As2 Ba1 Mg2 O8 (space group No. 148) / r²SCAN / density 4.55 g/cm³ / energy above competing phases -21 meV/atom / cohesive energy 4.96 eV/atom
Be1 C1 O3 (space group No. 28) / DD-r²SCANH / excess of the least direct gap over the band gap by DD-r2SCANH 0.30 eV
Cs2 Po2 Pt1 (space group No. 71) / r²SCAN+rVV10 / volume 39.9 Å³/atom
LaAl2Ge2 (space group R-3m) / PBE / net moment 0.00 μB/atom
LiFeTiI6 (space group C2) / r²SCAN+U+rVV10 / energy of formation -0.87 eV/atom
K2LiVO4 (space group C2/m) / PBE / energy of formation -2.27 eV/atom
KAg2NbSe4 (space group Ama2) / r²SCAN+rVV10 / volume 29.0 Å³/atom
Li3 S3 Sb1 (space group No. 33) / r²SCAN / energy of formation -1.10 eV/atom
Al1 Cr1 Cs2 F6 (space group No. 225) / r²SCAN+U (remark: the magnetic order is undecided) / net moment 0.50 μB/atom
Mo1 Pd6 Ti1 (space group No. 194) / r²SCAN (remark: the magnetic order is undecided) / net moment 0.00 μB/atom
Cs1 Ni1 O2 (space group No. 227) / r²SCAN+U / largest atomic moment 1.77 μB / magnetisation 0.00 T / lead of parallel spins over the best other order -491 meV per magnetic atom
Ac1 F7 Hf1 (space group No. 11) / r²SCAN with spin-orbit coupling / band gap with spin-orbit coupling in r2SCAN 7.87 eV
Rb5Mn6F17 (space group Cmmm) / r²SCAN+U / density 4.23 g/cm³ / energy above competing phases 11 meV/atom
Ca1 Cr1 O5 Si1 (space group No. 15) / r²SCAN+U (remark: the magnetic order is undecided) / largest atomic moment 1.74 μB / magnetisation 0.26 T / lead of parallel spins over the best other order 0.3 meV per magnetic atom
Ag2 Hg1 O2 (space group No. 72) / HSE06 / theoretical least direct gap 1.37 eV / density 6.97 g/cm³
Ge2 La1 Ni2 (space group No. 139) / r²SCAN / density 7.70 g/cm³ / cohesive energy 4.90 eV/atom / states at Fermi level 0.792 per eV per atom